Calculations on SrCaCu(PO4)2 [Cm] (double counting: following, bands: pbesol, kelvin: 600) with PBEsol+DMFT at 600 K, paramagnetic yield a lasting local moment by DMFT of 0.86 μB and a largest instantaneous local moment along one axis by DMFT of 0.94 μB.